Calculated properties

Compound  Space group  System  Method  B_0 [GPa]
CoPdPtNi2  Pc  2 + 2 superlattice  EAM (force field)  190